Calculated properties

PET-OMat-S (machine-learned potential) predicts that hexagonal CoPd (space group P-6m2, No. 187) has a V/N of 13.4 Å³ per atom.